Calculated properties

crystal, space group, system, theory, H intercalation capacity [mAh/g], maximum lattice strain upon complete hydrogen intercalation [%]
MnTiO4, P-421m, element: H, r2SCAN+U, 80, 8.1